We ran r²SCAN on KGa$_{3}$ (I$\bar{4}$m2) and found that its max. principal κ$_{L}$ (300 K, BTE, r2SCAN) is 1.36 W/(m K).
We ran r²SCAN on Ga$_{3}$SiCN$_{3}$ (P3m1) (temperature: 300) and found that its max. principal κ$_{L}$ (300 K, BTE, r2SCAN) is 179.52 W/(m K), its isotopically pure average lattice thermal conductivity at 300 K (r2SCAN, BTE) is 181.02 W/(m K), its Γ$_{4ph}$/Γ$_{total}$ of heat-carrying phonons at 300 K (r2SCAN, BTE) is 3.0 %, its phonon MFP at 50% of cumulative κ$_{L}$ at 300 K from the Boltzmann transport equation with r2SCAN is 487.2 nm, its lattice thermal conductivity κ$_{a}$ at 300 K from r2SCAN BTE calculations is 179.52 W/(m K) and its κ$_{lat}$,b (300 K, BTE, r2SCAN) is 179.52 W/(m K).
We ran r²SCAN on LuMoO$_{4}$ (P$\bar{1}$) (temperature: 300) and found that its max. principal κ$_{L}$ (300 K, BTE, r2SCAN) is 9.80 W/(m K), its isotopically pure average lattice thermal conductivity at 300 K (r2SCAN, BTE) is 7.80 W/(m K), its Γ$_{4ph}$/Γ$_{total}$ of heat-carrying phonons at 300 K (r2SCAN, BTE) is 3.8 %, its phonon MFP at 50% of cumulative κ$_{L}$ at 300 K from the Boltzmann transport equation with r2SCAN is 42.7 nm, its lattice thermal conductivity κ$_{a}$ at 300 K from r2SCAN BTE calculations is 8.40 W/(m K) and its κ$_{lat}$,b (300 K, BTE, r2SCAN) is 7.94 W/(m K).
When wurtzite-derived orthorhombic zinc tin nitride (Pna2$_{1}$) is calculated with r²SCAN, the max. principal κ$_{L}$ (300 K, BTE, r2SCAN) is 46.81 W/(m K) and the increase in κ$_{L}$ from natural abundance to isotopically pure at 300 K in r2SCAN is 16.5 %.
When Y$_{3}$InO$_{6}$ (R$\bar{3}$) is calculated with r²SCAN, the max. principal κ$_{L}$ (300 K, BTE, r2SCAN) is 12.56 W/(m K).
We ran r²SCAN on zircon-type titanium orthosilicate and found that its max. principal κ$_{L}$ (300 K, BTE, r2SCAN) is 9.44 W/(m K).
We ran r²SCAN on ZnGaAsS (R3m) and found that its max. principal κ$_{L}$ (300 K, BTE, r2SCAN) is 20.43 W/(m K).
When 9R-barium germanate is calculated with r²SCAN, the max. principal κ$_{L}$ (300 K, BTE, r2SCAN) is 5.20 W/(m K).
We ran r²SCAN on Cd$_{4}$ZnSe$_{5}$ (I$\bar{4}$) (temperature: 300) and found that its max. principal κ$_{L}$ (300 K, BTE, r2SCAN) is 5.72 W/(m K), its isotopically pure average lattice thermal conductivity at 300 K (r2SCAN, BTE) is 5.41 W/(m K), its Γ$_{4ph}$/Γ$_{total}$ of heat-carrying phonons at 300 K (r2SCAN, BTE) is 21.3 %, its phonon MFP at 50% of cumulative κ$_{L}$ at 300 K from the Boltzmann transport equation with r2SCAN is 185.1 nm, its lattice thermal conductivity κ$_{a}$ at 300 K from r2SCAN BTE calculations is 5.72 W/(m K) and its κ$_{lat}$,b (300 K, BTE, r2SCAN) is 5.72 W/(m K).
We ran r²SCAN+rVV10 on MgZn$_{2}$As$_{2}$ (P$\bar{3}$m1) (temperature: 300) and found that its max. principal κ$_{L}$ (300 K, BTE, r2SCAN) is 3.18 W/(m K), its isotopically pure average lattice thermal conductivity at 300 K (r2SCAN, BTE) is 2.84 W/(m K), its Γ$_{4ph}$/Γ$_{total}$ of heat-carrying phonons at 300 K (r2SCAN, BTE) is 11.1 %, its phonon MFP at 50% of cumulative κ$_{L}$ at 300 K from the Boltzmann transport equation with r2SCAN is 14.5 nm, its lattice thermal conductivity κ$_{a}$ at 300 K from r2SCAN BTE calculations is 3.18 W/(m K) and its κ$_{lat}$,b (300 K, BTE, r2SCAN) is 3.18 W/(m K).
We ran r²SCAN on Cu$_{6}$TaNbS$_{8}$ (P$\bar{4}$m2) and found that its max. principal κ$_{L}$ (300 K, BTE, r2SCAN) is 4.14 W/(m K).
We ran r²SCAN+rVV10 on tetradymite (Bi2Te2S) (R-3m) and found that its max. principal κ$_{L}$ (300 K, BTE, r2SCAN) is 2.71 W/(m K).
We ran r²SCAN on NaAl$_{5}$Ti$_{2}$O$_{12}$ (Pbam) and found that its max. principal κ$_{L}$ (300 K, BTE, r2SCAN) is 17.05 W/(m K).
We ran r²SCAN+rVV10 on AgAlSiSe4 (I-4) and found that its max. principal κ$_{L}$ (300 K, BTE, r2SCAN) is 1.92 W/(m K).
When CsMgP (P4/nmm) (temperature: 300) is calculated with r²SCAN+rVV10, the max. principal κ$_{L}$ (300 K, BTE, r2SCAN) is 4.55 W/(m K), the isotopically pure average lattice thermal conductivity at 300 K (r2SCAN, BTE) is 3.58 W/(m K), the Γ$_{4ph}$/Γ$_{total}$ of heat-carrying phonons at 300 K (r2SCAN, BTE) is 11.3 %, the phonon MFP at 50% of cumulative κ$_{L}$ at 300 K from the Boltzmann transport equation with r2SCAN is 18.0 nm, the lattice thermal conductivity κ$_{a}$ at 300 K from r2SCAN BTE calculations is 4.55 W/(m K) and the κ$_{lat}$,b (300 K, BTE, r2SCAN) is 4.55 W/(m K).
We ran r²SCAN+rVV10 on LaBiS$_{3}$ (P2$_{1}$/m) and found that its max. principal κ$_{L}$ (300 K, BTE, r2SCAN) is 2.73 W/(m K).